Simulation summary

r²SCAN ΔSCF on r²SCAN+rVV10 geometries predicts that a surface Si atom (bonded to 3 Co and 3 Si, and to Cl of the adsorbate; 0.1 Å below the adsorbate-free surface's top heavy atom) beside reacted SiMeCl3 (split into CH3Cl2Si (on Co and Si) and Cl (on Co and Si)) on CoSi₂(111) without adsorbates, its outer trilayer consisting of one Co plane between two Si planes (θ = 0.91 nm⁻²) (remark: its lab check passed, but had no case like this; other products may be lower) has a Si 2p3/2 core-level binding energy relative to EF (calibrated against one experimental peak) of 99.56 eV, a Si 2p3/2 binding energy shift relative to the substrate peak of 0.17 eV, a Si 2p3/2 CLS in the initial-state approximation, relative to the substrate peak of 0.27 eV and a screening component of the substrate-referenced silicon 2p3/2 binding-energy shift of -0.10 eV.

r²SCAN ΔSCF on r²SCAN+rVV10 geometries predicts that a surface Si atom (bonded to 3 O, and to O of the adsorbate; 1.3 Å below the adsorbate-free surface's top heavy atom) beside reacted benzaldehyde (inserted into a surface Si-O bond) on amorphous SiO₂ surface at a coverage of 4.1 OH per nm² (θ = 0.69 nm⁻²) (remark: its lab check passed, but had no case like this; one small patch, and a learned potential made the glass; the surface is metastable, as it has a lower form; other products may be lower) has a Si 2p3/2 binding energy (referenced to the vacuum level of the adsorbate-free surface, calibrated to one measured line) of 108.94 eV, a Si 2p3/2 binding energy shift relative to the substrate peak of 0.08 eV, a Si 2p3/2 CLS in the initial-state approximation, relative to the substrate peak of -0.03 eV and a screening component of the substrate-referenced silicon 2p3/2 binding-energy shift of 0.11 eV.

PBEsol ΔSCF on r²SCAN+rVV10 geometries predicts that a surface Si atom (bonded to 4 N; 0.7 Å below the surface's top heavy atom; one of 12 alike) of clean β-Si₃N₄(10-10) surface (remark: its lab check passed, but had no case like this) has a Si 2p3/2 XPS binding energy on the vacuum scale with single-line experimental calibration of 106.85 eV and a Si 2p3/2 binding energy shift relative to the substrate peak of -0.43 eV.

RPBE ΔSCF on r²SCAN+rVV10 geometries predicts that a Si atom (in C4H13NSi2; bonded to N and 3 C) of reacted SiMe3(NHSiMe3) (split into C4H13NSi2 (on Rh) and 2 × CH3 (on Rh)) on Rh(111) (clean surface) (θ = 1.01 nm⁻²) (remark: its lab check passed, but had no case like this; other products may be lower; the hole is probably overscreened in this small cell) has a Si 2p3/2 core-level binding energy relative to EF (calibrated against one experimental peak) of 100.90 eV.

HSE06 ΔSCF on r²SCAN+rVV10 geometries gives a Si atom (in C3H9Si; bonded to 3 C, and to O of the surface) of reacted SiMe3Cl (split into C3H9Si (on O) and Cl (on Hf)) on surface-fluorinated monoclinic HfO₂(001) bearing 7.6 bridging fluorine atoms per square nanometer (θ = 0.95 nm⁻²) (remark: its lab check passed, but had no case like this; one of several forms of this termination; the surface is metastable, as it has a lower form; other products may be lower) a Si 2p3/2 binding energy (referenced to the vacuum level of the adsorbate-free surface, calibrated to one measured line) of 106.46 eV.

HSE06 ΔSCF on r²SCAN+rVV10 geometries gives a surface Si atom (bonded to H and 3 Si; 0.3 Å below the adsorbate-free surface's top heavy atom) beside reacted H2Se (split into HSe (on Si) and H (on Si)) on bare Si(100), with buckled dimers (p(2×2)) (coverage 0.85 per nm²) (remark: its lab check passed, but had no case like this; other products may be lower) a Si 2p3/2 binding energy (referenced to the vacuum level of the adsorbate-free surface, calibrated to one measured line) of 104.68 eV and a Si 2p3/2 binding energy shift relative to the substrate peak of 0.39 eV.

r²SCAN ΔSCF on r²SCAN+rVV10 geometries gives a Si atom (in Cl3Si; bonded to 3 Cl, and to Ir of the surface) of reacted SiCl4 (split into Cl3Si (on Ir) and Cl (on Ir)) on bare Ir(111) (coverage 0.98 per nm²) (remark: its lab check passed, but had no case like this; other products may be lower) a Si 2p3/2 core-level binding energy relative to EF (calibrated against one experimental peak) of 101.37 eV.

RPBE ΔSCF on r²SCAN+rVV10 geometries gives a Si atom (bonded to O and 3 C) of gaseous methoxytrimethylsilane (SiMe3(OMe)) (single molecule in vacuum) a Si 2p3/2 XPS binding energy on the vacuum scale with single-line experimental calibration of 106.23 eV and a Si 2p3/2 core-level shift with respect to Si bound to 4 H atoms in gaseous SiH₄ of -0.87 eV.

r²SCAN ΔSCF on r²SCAN+rVV10 geometries gives a surface Si atom (bonded to 4 Ni and Si, and to O of the adsorbate; 0.1 Å above the adsorbate-free surface's top heavy atom; one of 2 alike) beside reacted CF3COOH (split into OH (on Si) and C2F3O (on Ni and Si)) on pristine (010) facet of Pnma NiSi (smallest lattice constant b) (θ = 0.89 nm⁻²) (remark: its lab check passed, but had no case like this; the thin slab distorts; the surface is metastable, as it has a lower form; other products may be lower) a Si 2p3/2 core-level binding energy relative to EF (calibrated against one experimental peak) of 99.73 eV, a Si 2p3/2 binding energy shift relative to the substrate peak of 0.16 eV, a Si 2p3/2 CLS in the initial-state approximation, relative to the substrate peak of -0.11 eV and a screening component of the substrate-referenced silicon 2p3/2 binding-energy shift of 0.27 eV.

RPBE ΔSCF on r²SCAN+rVV10 geometries predicts that a Si atom (bonded to H and 3 C) of intact adsorbed SiHMe3 on pristine TiN (100) facet (θ = 0.86 nm⁻²) (remark: its lab check passed, but had no case like this; the hole is probably overscreened in this small cell) has a Si 2p3/2 core-level binding energy relative to EF (calibrated against one experimental peak) of 101.98 eV.

RPBE ΔSCF on r²SCAN+rVV10 geometries predicts that a Si atom (in C3H9Si; bonded to 3 C, and to O of the surface) of the adsorbed product of the step SiMe3(NMe2) → SiMe3* + NMe2* on (110) surface of molybdenum with a 2×1 superstructure of oxygen in threefold hollows at half-monolayer coverage (θ = 0.89 nm⁻²) (remark: its lab check passed, but had no case like this; the product may have lower forms) has a Si 2p3/2 core-level binding energy relative to EF (calibrated against one experimental peak) of 101.04 eV.

r²SCAN ΔSCF on r²SCAN+rVV10 geometries gives a Si atom (in Cl3Si; bonded to 3 Cl, and to O of the surface) of the adsorbed product of the step O-H* + SiCl4 → O-SiCl3* + HCl on α-Al₂O₃ (0001) (hydroxylated, bridging OH: 15.3 nm⁻²) (θ = 0.73 nm⁻²) (remark: its lab check passed, but had no case like this; the product may have lower forms) a Si 2p3/2 binding energy (referenced to the vacuum level of the adsorbate-free surface, calibrated to one measured line) of 107.77 eV.

PBEsol ΔSCF on r²SCAN+rVV10 geometries predicts that a surface Si atom (bonded to Si and 2 Ge, and to O of the adsorbate; 0.1 Å below the adsorbate-free surface's top heavy atom) beside reacted CF3COOH (turned into C2H2F3O2 (with H from the slab, on Si)) on H-terminated Si₀.₅Ge₀.₅(100)-(2×1) (one H per dimer atom) (θ = 0.82 nm⁻²) (remark: one random arrangement of the alloy; other products may be lower) has a Si 2p3/2 binding energy (referenced to the vacuum level of the adsorbate-free surface, calibrated to one measured line) of 104.90 eV and a Si 2p3/2 binding energy shift relative to the substrate peak of 0.82 eV.

RPBE ΔSCF on r²SCAN+rVV10 geometries gives a Si atom (bonded to 3 Cl and Si, and to Si of the surface) of intact adsorbed Si2Cl6 on pristine (001) facet of C54-type TiSi₂ (θ = 0.64 nm⁻²) (remark: its lab check passed, but had no case like this; the thin slab distorts; the surface is metastable, as it has a lower form; partly dissociated, with a bond stretched by over 18%; at best metastable, as a reacted form is lower; a bond of the surface opens) a Si 2p3/2 core-level binding energy relative to EF (calibrated against one experimental peak) of 101.24 eV and a Si 2p3/2 binding energy shift relative to the substrate peak of 2.16 eV.

r²SCAN ΔSCF on r²SCAN+rVV10 geometries predicts that a Si atom (bonded to 3 Ru of the surface) of intact adsorbed SiH3 on bare Ru(0001) (coverage 0.99 per nm²) (remark: its lab check passed, but had no case like this; at best metastable, as a reacted form is lower) has a Si 2p3/2 core-level binding energy relative to EF (calibrated against one experimental peak) of 99.09 eV.

r²SCAN ΔSCF on r²SCAN+rVV10 geometries gives a Si atom (in Cl5Si2; bonded to 2 Cl and Si, and to 3 Cu of the surface) of reacted Si2Cl6 (split into Cl5Si2 (on Cu) and Cl (on Cu)) on bare Cu(111) (coverage 1.14 per nm²) (remark: its lab check passed, but had no case like this; other products may be lower) a Si 2p3/2 core-level binding energy relative to EF (calibrated against one experimental peak) of 100.96 eV.

HSE06 ΔSCF on r²SCAN+rVV10 geometries predicts that a surface Si atom (bonded to 3 C, and to Si of the adsorbate; 0.1 Å above the adsorbate-free surface's top heavy atom) beside the adsorbed product of the step Si-H* + SiMe3(NMe2) → Si-SiMe3* + HNMe2 on 4H-SiC(0001) slab with one H atom bonded to each top-layer Si atom (θ = 1.02 nm⁻²) (remark: its lab check passed, but had no case like this; the product may have lower forms) has a Si 2p3/2 binding energy (referenced to the vacuum level of the adsorbate-free surface, calibrated to one measured line) of 105.39 eV and a Si 2p3/2 binding energy shift relative to the substrate peak of -0.25 eV.